formula & space group & theory & result \\
\hline
TiVGaC & P63mc, No. 186 & r2SCAN, quasi-harmonic to first order & r2SCAN-calculated average linear thermal expansivity at T = 300 K 7.9 ppm/°C; linear thermal expansivity α averaged from 300 K to 1000 K using the r2SCAN meta-GGA 9.3 ppm/°C; r2SCAN-calculated mean Grüneisen constant at 300 K 1.49; r2SCAN thermal pressure coefficient at 300 K 3.91 MPa/K; linear thermal expansion coefficient along the a axis at 300 K (r2SCAN) 9.2 ppm/°C; αb (300 K, r2SCAN) 9.2 ppm/°C \\
Ti5Te4 & I4/m & r2SCAN, quasi-harmonic to first order & r2SCAN-calculated average linear thermal expansivity at T = 300 K 15.6 ppm/°C; r2SCAN-calculated mean Grüneisen constant at 300 K 1.68; r2SCAN thermal pressure coefficient at 300 K 3.08 MPa/K; linear thermal expansion coefficient along the a axis at 300 K (r2SCAN) 10.5 ppm/°C; αb (300 K, r2SCAN) 10.5 ppm/°C; r²SCAN linear thermal expansion coefficient αc at 300 K 25.8 ppm/°C \\
Ag2Au3 & P4/m, No. 83 & r2SCAN, quasi-harmonic to first order & r2SCAN-calculated average linear thermal expansivity at T = 300 K 18.2 ppm/°C; r2SCAN-calculated mean Grüneisen constant at 300 K 3.01; r2SCAN thermal pressure coefficient at 300 K 7.05 MPa/K \\
V5B6 & Cmmm, No. 65 & r2SCAN, quasi-harmonic to first order & r2SCAN-calculated average linear thermal expansivity at T = 300 K 5.3 ppm/°C; linear thermal expansivity α averaged from 300 K to 1000 K using the r2SCAN meta-GGA 7.1 ppm/°C; r2SCAN-calculated mean Grüneisen constant at 300 K 1.43; r2SCAN thermal pressure coefficient at 300 K 4.45 MPa/K \\
NaNbO2 & P63/mmc & r2SCAN+rVV10, quasi-harmonic to first order & r2SCAN-calculated average linear thermal expansivity at T = 300 K 8.9 ppm/°C; linear thermal expansivity α averaged from 300 K to 1000 K using the r2SCAN meta-GGA 10.5 ppm/°C; r2SCAN-calculated mean Grüneisen constant at 300 K 1.43; r2SCAN thermal pressure coefficient at 300 K 4.19 MPa/K; linear thermal expansion coefficient along the a axis at 300 K (r2SCAN) 6.5 ppm/°C; αb (300 K, r2SCAN) 6.5 ppm/°C \\
Hf2Si & I4/mcm & r2SCAN, quasi-harmonic to first order & r2SCAN-calculated average linear thermal expansivity at T = 300 K 6.9 ppm/°C; linear thermal expansivity α averaged from 300 K to 1000 K using the r2SCAN meta-GGA 7.4 ppm/°C; r2SCAN-calculated mean Grüneisen constant at 300 K 1.46; r2SCAN thermal pressure coefficient at 300 K 3.02 MPa/K; linear thermal expansion coefficient along the a axis at 300 K (r2SCAN) 5.2 ppm/°C; αb (300 K, r2SCAN) 5.2 ppm/°C \\
Zr3NbC4 & R-3m, No. 166 & r2SCAN, quasi-harmonic to first order & r2SCAN-calculated average linear thermal expansivity at T = 300 K 6.2 ppm/°C; linear thermal expansivity α averaged from 300 K to 1000 K using the r2SCAN meta-GGA 7.3 ppm/°C; r2SCAN-calculated mean Grüneisen constant at 300 K 1.83; r2SCAN thermal pressure coefficient at 300 K 4.58 MPa/K \\